[r2SCAN+rVV10] CoCp(CO)2 adsorbed on Si(100)-(2×1), with one F on each dimer atom, coverage 0.85 per nm², intact (remark: at best metastable, as a reacted form is lower in r2SCAN+rVV10): deformation energy of the surface = 0.02 eV, deformation energy of the adsorbate = 0.01 eV, interaction energy of the deformed adsorbate and surface = -0.64 eV, nonlocal dispersion term of the adsorption energy = -0.34 eV
[r2SCAN+rVV10] EtOH adsorbed on a free monolayer of MoS2, not dissociated, surface concentration 0.72E14 cm-2: deformation energy of the surface = 0.00 eV, deformation energy of the adsorbate = 0.00 eV, interaction energy of the deformed adsorbate and surface = -0.29 eV, nonlocal dispersion term of the adsorption energy = -0.19 eV
[r2SCAN+rVV10] CH2F2 adsorbed on bare anatase TiO2(101), coverage 0.86 per nm², intact: deformation energy of the surface = 0.07 eV, deformation energy of the adsorbate = 0.05 eV, interaction energy of the deformed adsorbate and surface = -0.71 eV, nonlocal dispersion term of the adsorption energy = -0.17 eV, zero-point energy change on adsorption = 0.03 eV, highest harmonic wavenumber of the adsorbate = 3170 cm-1
[r2SCAN+rVV10] WCl6 adsorbed on the Ir(111)(2×2)-O surface with O in fcc hollows at 1/4 ML, not dissociated, surface concentration 0.98E14 cm-2 (remark: partly dissociated, with a bond stretched by over 18%; at best metastable, as a reacted form is lower in r2SCAN+rVV10): deformation energy of the surface = 0.21 eV, deformation energy of the adsorbate = 2.04 eV, interaction energy of the deformed adsorbate and surface = -3.89 eV, nonlocal dispersion term of the adsorption energy = -0.84 eV
[r2SCAN+rVV10] adsorbed WF6 on the NH-terminated TiN(111) surface, with NH groups occupying all of the next N positions, not dissociated, surface concentration 1.08E14 cm-2 (remark: an idealized termination): deformation energy of the surface = 0.06 eV, deformation energy of the adsorbate = 0.30 eV, interaction energy of the deformed adsorbate and surface = -1.59 eV, nonlocal dispersion term of the adsorption energy = -0.25 eV
[r2SCAN+rVV10] (bis(trimethylsilyl)amido)diethylindium adsorbed on bare Cu(111), coverage 0.67 per nm², intact: deformation energy of the surface = 0.47 eV, deformation energy of the adsorbate = 1.38 eV, interaction energy of the deformed adsorbate and surface = -3.60 eV, nonlocal dispersion term of the adsorption energy = -1.20 eV
[r2SCAN+rVV10] RuO4 adsorbate on chlorinated P2_1/c HfO2(-111), 2.3 terminal and 6.9 bridging Cl nm⁻², not dissociated, surface concentration 0.76E14 cm-2: deformation energy of the surface = 0.01 eV, deformation energy of the adsorbate = 0.00 eV, interaction energy of the deformed adsorbate and surface = -0.39 eV, nonlocal dispersion term of the adsorption energy = -0.23 eV, zero-point energy change on adsorption = 0.01 eV, highest harmonic wavenumber of the adsorbate = 986 cm-1
[r2SCAN+rVV10] ZnMe2 adsorbed on bare Mo(110), not dissociated, surface concentration 0.89E14 cm-2 (remark: at best metastable, as a reacted form is lower in r2SCAN+rVV10): deformation energy of the surface = 0.17 eV, deformation energy of the adsorbate = 0.51 eV, interaction energy of the deformed adsorbate and surface = -2.33 eV, nonlocal dispersion term of the adsorption energy = -0.44 eV
[r2SCAN+rVV10] H2S adsorbed at the bare (110) facet of GaAs, not dissociated, surface concentration 0.74E14 cm-2: deformation energy of the surface = 0.15 eV, deformation energy of the adsorbate = 0.02 eV, interaction energy of the deformed adsorbate and surface = -1.03 eV, nonlocal dispersion term of the adsorption energy = -0.17 eV, zero-point energy change on adsorption = 0.06 eV, highest harmonic wavenumber of the adsorbate = 2353 cm-1
[r2SCAN+rVV10] AsH3 adsorbed on Ru(0001) precovered with 1 ML H in fcc hollows, not dissociated, surface concentration 0.99E14 cm-2: deformation energy of the surface = 0.33 eV, deformation energy of the adsorbate = 0.11 eV, interaction energy of the deformed adsorbate and surface = -0.71 eV, nonlocal dispersion term of the adsorption energy = -0.27 eV, zero-point energy change on adsorption = 0.07 eV, highest harmonic wavenumber of the adsorbate = 2227 cm-1
[r2SCAN+rVV10] SiMe3Cl adsorbed on bare β-Si3N4(0001), not dissociated, surface concentration 0.67E14 cm-2 (remark: the surface is metastable, as it has a lower form; at best metastable, as a reacted form is lower in r2SCAN+rVV10): deformation energy of the surface = 0.23 eV, deformation energy of the adsorbate = 0.32 eV, interaction energy of the deformed adsorbate and surface = -1.81 eV, nonlocal dispersion term of the adsorption energy = -0.40 eV
[r2SCAN+rVV10] Mo(CO)6 adsorbed on α-cristobalite SiO2(101) with 4.9 single silanols per nm², coverage 0.61 per nm², intact: deformation energy of the surface = 0.02 eV, deformation energy of the adsorbate = 0.01 eV, interaction energy of the deformed adsorbate and surface = -0.59 eV, nonlocal dispersion term of the adsorption energy = -0.37 eV
[r2SCAN+rVV10] HF adsorbed on amorphous Al2O3 with 7.2 F per nm², not dissociated, surface concentration 0.90E14 cm-2 (remark: one small patch, and a learned potential made the glass; the surface is metastable, as it has a lower form; at best metastable, as a reacted form is lower in r2SCAN+rVV10; a bond of the surface opens): deformation energy of the surface = 0.94 eV, deformation energy of the adsorbate = 0.25 eV, interaction energy of the deformed adsorbate and surface = -2.19 eV, nonlocal dispersion term of the adsorption energy = -0.07 eV, zero-point energy change on adsorption = 0.07 eV, highest harmonic wavenumber of the adsorbate = 2259 cm-1
[r2SCAN+rVV10] MoOCl4(ads) on bare β-phase Mo2N(001), not dissociated, surface concentration 0.69E14 cm-2 (remark: the surface is metastable, as it has a lower form): deformation energy of the surface = 0.67 eV, deformation energy of the adsorbate = 3.19 eV, interaction energy of the deformed adsorbate and surface = -10.59 eV, nonlocal dispersion term of the adsorption energy = -0.78 eV, zero-point energy change on adsorption = 0.03 eV, highest harmonic wavenumber of the adsorbate = 709 cm-1
[r2SCAN+rVV10] H2O on a free-standing graphene monolayer, not dissociated, surface concentration 0.77E14 cm-2: deformation energy of the surface = 0.00 eV, deformation energy of the adsorbate = 0.00 eV, interaction energy of the deformed adsorbate and surface = -0.13 eV, nonlocal dispersion term of the adsorption energy = -0.06 eV, zero-point energy change on adsorption = 0.02 eV, highest harmonic wavenumber of the adsorbate = 3888 cm-1
[r2SCAN+rVV10] HCl on a suspended single layer of WSe2, not dissociated, surface concentration 0.66E14 cm-2: deformation energy of the surface = 0.00 eV, deformation energy of the adsorbate = 0.00 eV, interaction energy of the deformed adsorbate and surface = -0.16 eV, nonlocal dispersion term of the adsorption energy = -0.09 eV, zero-point energy change on adsorption = 0.02 eV, highest harmonic wavenumber of the adsorbate = 2804 cm-1
[r2SCAN+rVV10] InCp adsorbed on hydroxylated wurtzite ZnO(0001), with 5.6 bridging OH per nm², not dissociated, surface concentration 0.92E14 cm-2 (remark: partly dissociated, with a bond stretched by over 18%; the slab has an unscreened polarization field; a bond of the surface opens): deformation energy of the surface = 1.78 eV, deformation energy of the adsorbate = 0.53 eV, interaction energy of the deformed adsorbate and surface = -3.71 eV, nonlocal dispersion term of the adsorption energy = -0.34 eV
[r2SCAN+rVV10] MgCp2 adsorbed on bare C54-TiSi2(001), coverage 0.64 per nm², intact (remark: partly dissociated, with a bond stretched by over 18%; the thin slab distorts; the surface is metastable, as it has a lower form): deformation energy of the surface = 0.22 eV, deformation energy of the adsorbate = 1.91 eV, interaction energy of the deformed adsorbate and surface = -3.60 eV, nonlocal dispersion term of the adsorption energy = -0.65 eV
[r2SCAN+rVV10] SiCl4 on a Ge(100)-(2×1) slab whose dimer atoms each carry one H, not dissociated, surface concentration 0.78E14 cm-2: deformation energy of the surface = 0.02 eV, deformation energy of the adsorbate = 0.00 eV, interaction energy of the deformed adsorbate and surface = -0.36 eV, nonlocal dispersion term of the adsorption energy = -0.30 eV, zero-point energy change on adsorption = 0.01 eV, highest harmonic wavenumber of the adsorbate = 608 cm-1
[r2SCAN+rVV10] RuCp2 adsorbed on bare bixbyite Y2O3(111), not dissociated, surface concentration 0.52E14 cm-2: deformation energy of the surface = 0.07 eV, deformation energy of the adsorbate = 0.02 eV, interaction energy of the deformed adsorbate and surface = -1.28 eV, nonlocal dispersion term of the adsorption energy = -0.45 eV
[r2SCAN+rVV10] SF6 on (2×1) Si0.5Ge0.5(100) with the dimer dangling bonds saturated by hydrogen, one H per dimer atom, not dissociated, surface concentration 0.82E14 cm-2 (remark: one random arrangement of the alloy; at best metastable, as a reacted form is lower in r2SCAN+rVV10): deformation energy of the surface = 0.00 eV, deformation energy of the adsorbate = 0.00 eV, interaction energy of the deformed adsorbate and surface = -0.25 eV, nonlocal dispersion term of the adsorption energy = -0.20 eV
[r2SCAN+rVV10] hexafluorobutadiene adsorbed on bare Co(0001), not dissociated, surface concentration 1.19E14 cm-2: deformation energy of the surface = 0.31 eV, deformation energy of the adsorbate = 2.81 eV, interaction energy of the deformed adsorbate and surface = -4.79 eV, nonlocal dispersion term of the adsorption energy = -0.70 eV
[r2SCAN+rVV10] atomic O adsorbed on amorphous Si2N2O with 1.7 NH2, 3.4 OH and 3.4 NH per nm², surface coverage 0.85 /nm² (remark: one small patch, and a learned potential made the glass; the surface is metastable, as it has a lower form; a bond of the surface opens): deformation energy of the surface = 2.14 eV, interaction energy of the deformed adsorbate and surface = -5.60 eV, nonlocal dispersion term of the adsorption energy = -0.12 eV, zero-point energy change on adsorption = 0.10 eV, highest harmonic wavenumber of the adsorbate = 931 cm-1